Calculated properties

Formula; System; Theory; Remark; Distance from the Si atom to its nearest neighbour, O (charge +2) [Å]; Displacement of the Si atom from the lattice site (charge +2) [Å]; Distance from the Si atom to its nearest neighbour, O (charge 0) [Å]; Displacement of the Si atom from the lattice site (charge 0) [Å]
rhombohedral BaTiO3; Si-on-Ti substitution; DD-RSH-CAM; this charge state isn't settled; 1.65; 0.41; 1.62; 0.76